crystal	case	functional	remark	Fermi level minus the valence band maximum with 10×10¹³ holes per cm² [meV]	Fermi level minus the valence band maximum with 3×10¹³ holes per cm² [meV]	Fermi level minus the valence band maximum with 1×10¹³ holes per cm² [meV]	Fermi level minus the conduction band minimum with 1×10¹³ electrons per cm² [meV]	Fermi level minus the conduction band minimum with 3×10¹³ electrons per cm² [meV]
CuInP2S6-type monolayer of CuInP2Se6 in its polar form	the polar form is taken with its dipole pointing up, doped by two symmetric gates, carriers at 300 K, atoms held fixed	LDA	not checked against measurements; rough if the carriers fill a light pocket	-184	-69	-11	153	375
SnS-type monolayer of GeSe in its polar form	doped by two symmetric gates, carriers at 300 K, atoms held fixed	PBEsol with spin-orbit coupling	not checked against measurements; rough if the carriers fill a light pocket	-459	-215	-112	44	127
CuInP2S6-type monolayer of CuInP2S6 in its polar form	the polar form is taken with its dipole pointing up, doped by two symmetric gates, carriers at 300 K, atoms held fixed	PBEsol	not checked against measurements; rough if the carriers fill a light pocket	-77	-26	7	83	228
NbOI2-type monolayer of NbOCl2 in its polar form	doped by two symmetric gates, carriers at 300 K, atoms held fixed	LDA	not checked against measurements; rough if the carriers fill a light pocket	-5	26	55	12	65